First-principles data

With r2SCAN+rVV10, we obtain for MnNb2Te6 in No. 12 a formation energy from the elements of -0.48 eV atom⁻¹.
With r2SCAN meta-GGA, we obtain for Hf2TiRh3 in No. 164 a reflectance at a wavelength of 450 nm of 36 %, a reflectance at a wavelength of 550 nm of 32 %, a reflectance at a wavelength of 633 nm of 41 % and a reflectance at a wavelength of 650 nm of 46 %.
With r2SCAN+rVV10 shifted to the HSE06 gap, we obtain for PtGe2Te2S2 in C2/m a n(0) of 4.00, an optical dielectric constant of 16.0, a refractive index at a wavelength of 589 nm of 4.97, a long-wavelength birefringence of 1.223, a Δn at 589 nm of 1.938 and a lowest photon energy with direct absorption coefficient α_dir ≥ 1 μm⁻¹ of 1.15 eV.
With r2SCAN+rVV10 shifted to the HSE06 gap, we obtain for Sr3BrCl5 in No. 12 a n(0) of 1.63, an optical dielectric constant of 2.64, a refractive index at a wavelength of 589 nm of 1.65, a long-wavelength birefringence of 0.031, a Δn at 589 nm of 0.033 and an Abbe number V_d of 45.
With r2SCAN meta-GGA, we obtain for Cs3Na2AgF9 in No. 164 a magnetization of 0.044 T and a spin polarization of the density of states at the Fermi level of 99 %.
Calculations on Ba2(Se2O5)(SeO3) in No. 2 with r2SCAN meta-GGA yield a NN Se–O separation of 1.66 Å and a NN Ba–O separation of 2.69 Å.
Calculations on MgZrNiPt in No. 216 with r2SCAN meta-GGA yield an ε_2 at 3 eV excluding the intraband (Drude) term of 12 and an ε_2 at 5 eV excluding the intraband (Drude) term of 7.8.
With r2SCAN+rVV10 shifted to the HSE06 gap, we obtain for Rb2SCl4 in No. 139 a n(0) of 1.84, an optical dielectric constant of 3.38, a refractive index at a wavelength of 589 nm of 1.91, a long-wavelength birefringence of 0.413, a Δn at 589 nm of 0.486 and an Abbe number V_d of 17.